Computed values

Calculations on ordered In0.75Ga0.25S in P21/m with DD-r2SCANH with spin-orbit coupling yield a calculated band gap of 2.46 eV.
With r²SCAN, we obtain for NiIrSi in Pnma a density of 12.80 g/cm³, an energy above competing phases of 30 meV/atom, a cohesive energy of 6.03 eV/atom and a states at Fermi level of 0.60 per eV per atom.
With r2SCAN+U, we obtain for LiCo4GaO8 in R-3m a volume of 9.1 Å³/atom.
Calculations on the (210) surface of LaPrNiN2 in Pnma (no spin) with r²SCAN yield a work function of 2.56 eV.
Calculations on Ca2Rh3Sb in R-3m with r²SCAN yield a formation energy of -0.69 eV/atom.
Calculations on ZnTi6N4 in Cmcm with r²SCAN yield a volume of 11.2 Å³/atom.
With r2SCAN+rVV10, we obtain for K3Ti3Bi5Te in P-6m2 a density of 6.30 g/cm³, an energy above competing phases of 34 meV/atom, a cohesive energy of 3.24 eV/atom and a states at Fermi level of 0.36 per eV per atom.
In experiments on SiC (6H, P63mc), the thermal conductivity is 273 W/(m K) (single crystal, along c, 300 K, semi-insulating). Calculations on silicon carbide in R-3m (temperature: 300, grain: 20) with r²SCAN yield a lattice thermal conductivity along c at 300 K by the Boltzmann equation in r2SCAN of 232.62 W/(m K).
Calculations on La4Ir6O19 in I23 with HSE06 yield a calculated least direct gap of 0.74 eV.
With r2SCAN+rVV10, we obtain for the (10-1) surface of Gd2RhIrB4 in P21/m a surface energy of 2.14 J/m2.
Calculations on MgMnTeO6 in P-31c with HSE06 yield a volume of 10.7 Å³/atom.
With r2SCAN+rVV10, we obtain for TaMn2 in P63/mmc a net magnetic moment of 0.00 μB/atom.
Calculations on tetragonal NiZn (spin-orbit: if heavy) with r²SCAN yield a resistivity at 300 K of a square wire 8 nm wide in r2SCAN, with any correction for spin-orbit coupling of 10.6 μΩ cm.
With r2SCAN+U, we obtain for KCuFe(PO4)2 in P21/c a largest atomic moment of 4.03 μB, a magnetisation of 0.00 T and a lead of parallel spins over the best other order of -24 meV per magnetic atom.
With HSE06, we obtain for LaCu2O4 in C2/m (temperature: 300) a share of the heat-carrying phonons' scattering that is by four-phonon collisions at 300 K by the Boltzmann equation in HSE06 of 5.5 % and a free path beyond which half of the heat is carried at 300 K by the Boltzmann equation in HSE06 of 18.9 nm.
Calculations on the (211) surface of cubic strontium manganite with r2SCAN+U (remark: may be polar) yield a surface energy of 2.04 J/m2.
Calculations on trigonal lithium niobate with DD-RSH-CAM with spin-orbit coupling yield a calculated excess of the least direct gap over the band gap by DD-RSH-CAM of 0.10 eV.
With HSE06, we obtain for Cd3SiAs3 in P2/c a calculated band gap of 0.00 eV.
Calculations on PdPo7O16 in C2 with r²SCAN yield a volume of 14.0 Å³/atom.
Calculations on KZnCrO4F in C2/c with r²SCAN yield a net magnetic moment of 0.00 μB/atom.
With DD-RSH-CAM with spin-orbit coupling, we obtain for Sr4Ge3O10 in I4/mmm a calculated excess of the least direct gap over the band gap by DD-RSH-CAM of 0.55 eV.
With HSE06, we obtain for selenium dioxide in Pna21 a calculated band gap of 4.23 eV.
Calculations on Ba8PtHf7O24 in C2/m (no spin) with r2SCAN+rVV10 yield a density of 8.28 g/cm³ and a cohesive energy of 6.94 eV/atom.
Calculations on the (3-21) surface of In3Ga2Al5Sb8As2 in P1 with r²SCAN yield a surface energy of 0.59 J/m2.